r²SCAN predicts that Bi3Mo2O12Sc (C2/c) has a net magnetic moment μ of 0.00 μ_B/atom.